First-principles data

formula & symmetry & system & functional & volume [Å³ per atom] \\
\hline
ScInW2N6 & Pm & -1% biaxial strain in the (100) plane & HSE06 & 14.0 \\
Ba$_{3}$SrHf$_{2}$Se$_{8}$ & C2 & - & PBEsol & 32.3 \\